## Si$_{27}$C$_{18}$O$_{45}$H$_{54}$ supercell representing low-k OSG (SiCOH) with 2 terminal methyls per 3 Si, reaction Si-CH3 + HBr → Si-Br + CH4 of one molecule with one Si-CH3 bond, at one 1.83 Å bond picked as typical, with the attacked Si bonded to 3 O and 1 C, and the leaving C to 3 H and 1 Si at angles of 109°, 110° and 113° to the bond, before the molecule comes
r2SCAN+rVV10 results
remark: the glass is a bond-switching model
Bader effective charge of the Si being attacked: 3.15 e
net Bader charge on the departing C: -0.70 e

## gas-phase reaction Ru(C2H5)Cp(CO)2 + Si(NH2)4 → Ru(NH2)Cp(CO)2 + Si(NH2)3(CH2CH3), second reactant: a molecular model of an amino group; surface modeled: silicon nitride
transition-state theory with Eckart tunneling on r2SCAN-D4//ωB97X-D3(BJ) results
remark: not checked against measurements; another of the model's groups binds in the highest saddle, which may lie too low; part of the path wasn't followed, so the barrier may be higher
base-10 logarithm of the limiting high-pressure rate constant k$_∞$ in cm³ molecule⁻¹ s⁻¹ at 100 °C: -46.4
base-10 logarithm of the limiting high-pressure rate constant k$_∞$ in cm³ molecule⁻¹ s⁻¹ at 200 °C: -40.2
base-10 logarithm of the limiting high-pressure rate constant k$_∞$ in cm³ molecule⁻¹ s⁻¹ at 300 °C: -36.2
base-10 logarithm of the limiting high-pressure rate constant k$_∞$ in cm³ molecule⁻¹ s⁻¹ at 400 °C: -33.3

## In-doped wurtzite Al$_{0.75}$Sc$_{0.25}$N with In on 16.7% of cation sites, stress-free, one quasi-random Al28Sc12In8N48 cell, single domain
r2SCAN+rVV10 results
remark: not checked against measurements
elastic modulus C11: 299 GPa
elastic modulus C12: 140 GPa
elastic modulus C13: 123 GPa
elastic modulus C33: 246 GPa
elastic modulus C44: 89 GPa

## gas-phase reaction B(OEt)3 + HF → BF(OEt)2 + EtOH
transition-state theory on ωB97M(2)//PBE0-D3(BJ) results
remark: not checked against measurements; the barrier from the reactants' complex may be much higher
log10(k′/s⁻¹), with k′ the pseudo-first-order rate constant at 100 Pa co-reactant and 200 °C: -5.3
log10(k′/s⁻¹), with k′ the pseudo-first-order rate constant at 100 Pa co-reactant and 300 °C: -3.9
log10(k′/s⁻¹), with k′ the pseudo-first-order rate constant at 100 Pa co-reactant and 400 °C: -2.9

## (10$\bar{1}$4)-oriented NiCl$_2$ surface, reaction Ni(CF3COO)2* → Ni vacancy + Ni(CF3COO)2(g) at a top Ni atom (originally bonded to 5 Cl), 1.44 nm² cell
rev-vdW-DF2//r2SCAN+rVV10 results
remark: not checked against measurements; another spin state is close in energy
energy change on desorption of the etch product: 2.65 eV

## dissociation of adsorbed SiClCH3 into adsorbed SiCH3 and an adsorbed Cl atom on Si-terminated PtSi(011) (axes b < a < c)
r2SCAN+rVV10//rev-vdW-DF2 results
remark: not checked against measurements
Δ$_r$E for separately adsorbed species: -0.57 eV

## Si-H-terminated α-cristobalite SiO$_2$(101) (4.9 groups/nm²), reaction HfCl4 → HfCl3* + Cl* (opening one of the surface's Si-O bonds), 1.63 nm² cell, gas at 10 Pa
transition-state theory on HSE06-D3(BJ)//r2SCAN+rVV10 results
remark: r2SCAN+rVV10 missed its lab check on sticking probabilities; with estimated vibrations
decadic logarithm of the rate coefficient in s⁻¹ for reaction out of the adsorbed state at 250 °C: -2.1

## Ca$_3$Ga$_5$ (space group Cmcm), r2SCAN structure, axes a < b < c
r2SCAN + Boltzmann transport with a constant mean free path results
remark: this method missed its lab check; so anisotropic that a polycrystal's value can lie far from the mean
apparent charge-carrier density from the modulus of the mean Hall constant at 295 K: 1.38 ×10²² cm⁻³
Hall-effect mobility at 295 K per nm of carrier mean free path: 1.41 cm²/Vs